RPBE on r2SCAN geometries predicts that substitutional Li on the Nb site in amorphous NbN (site-averaged) (remark: not checked against measurements; a learned potential made the glass; some hops end in hardly any well; only 2 sites gave a value; sites were chosen for an easy hop of the host's atom) has a migration barrier into a neighboring Nb vacancy of 0.39 eV and an activation energy offset from niobium self-diffusion by vacancy hopping (migration energy difference minus vacancy binding energy) of -1.81 eV.